Crystal & Symmetry & Functional & Remark & Electron effective mass [m_e] \\
\hline
YGe$_2$NbO$_8$ & I$\bar{4}$m2, No. 119 & DFT (PBEsol) & - & 1.93 \\
In$_3$Na$_2$Cl$_5$ & C2/m, No. 12 & r2SCAN meta-GGA & doubtful & 0.39 \\
TlInTeS4 & I-4 & mBJ & - & 0.62 \\
Al$_2$C$_3$N$_6$ & R$\bar{3}$c, No. 167 & MS-PBEl & - & 0.93 \\
PdNa$_2$S$_2$ & Immm, No. 71 & DFT (PBEsol) & doubtful & 0.39 \\
VAlGaInAs$_4$ & Pm, No. 6 & LMBJ & - & 0.74 \\
Ag$_2$BeGeS$_4$ & I$\bar{4}$, No. 82 & r2SCAN meta-GGA & - & 0.24 \\
Rb$_2$SeCl$_4$I$_2$ & I4/m, No. 87 & r2SCAN meta-GGA & - & 0.44 \\
NaICl$_2$ & P6$_3$/mmc, No. 194 & GAM & - & 0.61 \\
HfSn2SSe5 & P3m1 & HSE06+D3(BJ) & - & 0.39 \\
CuBSSe & Cc, No. 9 & r2SCAN meta-GGA & - & 0.43 \\
K$_2$TeBr$_4$I$_2$ & I4/mmm, No. 139 & DFT (PBEsol) & - & 0.30 \\
AuCs$_3$I$_2$ & I4/mmm, No. 139 & rev-vdW-DF2 & - & 0.55 \\
Zn$_2$BeMgTe$_4$ & P3m1, No. 156 & MS1 & - & 0.16 \\
tetragonal NaMg$_{4}$PAs$_{2}$ & P4/mmm, tetragonal & optPBE-vdW & - & 0.39 \\
Zn$_3$S$_2$Te & I$\bar{4}$m2, No. 119 & rMGGAC & - & 0.21 \\
HgMg3Te2Se2 & Cmm2 & DFT-LDA & - & 0.11 \\
Pb2CdS2Se & Cm & SCAN & - & 0.26 \\
W$_2$SeS$_2$Te & P1, No. 1 & r²SCAN+D3(BJ) & - & 0.52 \\
ZnCN$_2$ & R$\bar{3}$m, No. 166 & mBEEF & - & 0.64 \\
NbAl$_2$LiO$_6$ & R3, No. 146 & r2SCAN meta-GGA & - & 2.50 \\
K$_4$H$_2$SeSI$_2$ & Pm, No. 6 & r2SCAN meta-GGA & - & 0.37 \\
PbSn2ZnS4 & Cm & r²SCAN+SOC & - & 0.46 \\
AlFrO$_2$ & Fd$\bar{3}$m, No. 227 & DFT (PBEsol) & - & 0.26 \\
SbPO4 & Cmcm & DFT (PBEsol) & - & 0.68 \\
Al$_4$Ga$_4$TeSe$_7$ & P3m1, No. 156 & HSE06+D3(BJ) & - & 0.58 \\
GaPS2TeSe & P1, No. 1 & r2SCAN meta-GGA & - & 0.85 \\
CaOCl & C2/m, No. 12 & r²SCAN+rVV10 & doubtful & 1.29 \\
MgHg2Se2Te & Imm2 & r2SCAN meta-GGA & - & 0.05 \\
Mg4SnSe2Te3 & R3m & r2SCAN meta-GGA & - & 0.24 \\
RbCsMgBr2Cl2 & I4mm & r2SCAN meta-GGA & - & 0.39 \\
Ga$_2$Sb$_2$TeS$_3$Se$_2$ & P1, No. 1 & MGGAC & doubtful & 0.44 \\